Simulation summary

RuP (P21/c) by r2SCAN meta-GGA -> shear modulus of elasticity 88 GPa, E 231 GPa
LuNb2B4 (#71) by r2SCAN meta-GGA -> shear modulus of elasticity 203 GPa, E 473 GPa